First-principles data

r²SCAN+U predicts that orthorhombic Cr2 F1 O3 (space group Amm2) has a G of 99 GPa and a Young modulus of 256 GPa.
hybrid DFT (HSE06) gives tetragonal Cl7 Cs3 Sr2 (space group I4/mmm) a total magnetic moment per atom of 0.00 μB per atom.
DFT (PBE) gives cubic Os2 Si1 Zr1 (space group Fm$\bar{3}$m) a total magnetic moment per atom of 0.00 μB per atom.
DFT (r2SCAN) gives trigonal Al2 Ba1 K1 Si2 (space group P$\bar{3}$m1) a mean atomic volume of 28.1 Å³/atom.
DFT (r2SCAN) predicts that hexagonal Ca1 Mn2 Ni3 (space group P6/mmm) has a mean atomic volume of 15.2 Å³/atom.
DFT (r2SCAN) predicts that trigonal Cr1 K1 Mo2 O8 (space group P$\bar{3}$m1) has a total magnetic moment per atom of 0.00 μB per atom.
DFT (r2SCAN) gives NbNS (space group Pmmn) a total magnetic moment per atom of 0.00 μB per atom.
r²SCAN+U gives monoclinic Fe5 Ni1 O8 (space group P2/m) a total magnetic moment per atom of 0.14 μB per atom.
DFT (r2SCAN) predicts that orthorhombic C2 Ce1 Na1 O6 (space group Pmc2$_{1}$) has a density of 4.00 g cm⁻³ and an E$_{coh}$ per atom of 6.02 eV per atom.
r²SCANh gives 2H-WSeS (space group P63mc) a formation energy per atom of -0.76 eV per atom.
DFT (PBE) predicts that orthorhombic Mg1 O5 Sc2 Yb1 (space group Cmcm) has a mean atomic volume of 11.6 Å³/atom.
DFT (r2SCAN) predicts that orthorhombic O6 Os1 Rb2 Ta1 (space group Imma) has a calculated smallest valence-to-conduction band separation at the same k-point of 1.16 eV.
an optimally tuned hybrid (PBE-based) predicts that orthorhombic Al1 Li1 S2 (space group Pna2$_{1}$) has a calculated band gap indirectness (E$_{dir}$ − E$_{g}$) from the optimally tuned hybrid of 0.13 eV, an optimally tuned short-range exact-exchange fraction of 39.2 % and a spatial spread of the Wannier orbital on which the hybrid functional is tuned of 1.84 Å².
DFT (r2SCAN) gives orthorhombic Co1 Ge1 Zn1 (space group Fddd) a mean atomic volume of 13.7 Å³/atom.
DFT (r2SCAN) predicts that orthorhombic As1 Fe1 P1 (space group Pmn2$_{1}$) has a total magnetic moment per atom of 0.00 μB per atom.
DFT (r2SCAN) gives A15 Mo3Os (space group Pm-3n) a density of 12.94 g cm⁻³, an E$_{compound}$ − E$_{competing}$ phases of 26 meV atom⁻¹, an E$_{coh}$ per atom of 6.24 eV per atom and a density of states at the Fermi energy of 0.909 per eV per atom. In experiments on it, the density is 13.1 g/cm³ (approximate).